HfV₂O₇ (hafnium vanadate) [Pa3̄] / HSE06+SOC / calculated widest band gap in the vicinity of the Fermi level 4.080 eV / calculated highest occupied to lowest unoccupied eigenvalue gap 4.080 eV
Mg₃Nb₆O₁₁ [P3̄m1], Ba substituting for Mg (Ba_Mg) (6-fold site), 1/6 substitution / PBEsol / calculated widest band gap in the vicinity of the Fermi level 0.483 eV / calculated highest occupied to lowest unoccupied eigenvalue gap 0.483 eV
beta-Y2Si2O7 [C2/m], Na substituting for Y, 1 in 6 / HSE06 / calculated widest band gap in the vicinity of the Fermi level 5.465 eV / calculated highest occupied to lowest unoccupied eigenvalue gap 0.184 eV / net spin magnetisation per cell 2 μB / highest spin moment of any atom 0.323 μB
Ga₃PAs₂ [C222], neutral missing As atom (v_As) (site 1 of 3), 24-atom supercell / HSE06 / calculated widest band gap in the vicinity of the Fermi level 0.405 eV / calculated highest occupied to lowest unoccupied eigenvalue gap 0.000 eV
NaLa2FeO6 [R-3] / HSE06 / calculated widest band gap in the vicinity of the Fermi level 2.730 eV / calculated highest occupied to lowest unoccupied eigenvalue gap 2.730 eV / highest spin moment of any atom 2.769 μB
HfSe₃ (hafnium triselenide) [P2₁/m], Pt substituting for Se (Pt_Se) (site 1 of 3), 1/24 substitution / r²SCAN+D3(BJ) / calculated widest band gap in the vicinity of the Fermi level 0.483 eV / calculated highest occupied to lowest unoccupied eigenvalue gap 0.483 eV; vs measured: undoped HfSe3 (ZrSe3 type, P21/m): optical gap = 1.02 eV (diffuse reflectance spectroscopy)
monocalcium silicate-walstromite, Pb substituting for Si (Pb_Si) (site 2 of 3), 1/6 substitution / LAK / calculated widest band gap in the vicinity of the Fermi level 3.185 eV / calculated highest occupied to lowest unoccupied eigenvalue gap 3.185 eV
LuWO₄Cl [P1̄], neutral Lu self-interstitial (Luᵢ), 28-atom supercell / HSE06 (remark: doubtful) / calculated widest band gap in the vicinity of the Fermi level 2.686 eV / net spin magnetisation per cell 3 μB
MgCd₅ZnTe₇ [R3m] / optPBE-vdW / calculated widest band gap in the vicinity of the Fermi level 0.723 eV / calculated highest occupied to lowest unoccupied eigenvalue gap 0.723 eV
In₅Ga₃P₆Sb₂ [Fmm2], neutral missing Sb atom (v_Sb), 32-atom supercell / HSE06 (remark: doubtful: the run may have ended in a false, metastable or unconverged electronic or spin state) / calculated widest band gap in the vicinity of the Fermi level 0.784 eV / net spin magnetisation per cell 0.000 μB / highest spin moment of any atom 0.000 μB
PdSi₇O₁₆ [P1], well-separated dopants / HSE06 / calculated widest band gap in the vicinity of the Fermi level 2.173 eV / calculated highest occupied to lowest unoccupied eigenvalue gap 1.966 eV / net spin magnetisation per cell 4 μB / highest spin moment of any atom 0.787 μB
CdCN2 [R-3m], Zn substituting for Cd, 1 in 8 / OFR2 / calculated widest band gap in the vicinity of the Fermi level 2.178 eV / calculated highest occupied to lowest unoccupied eigenvalue gap 2.178 eV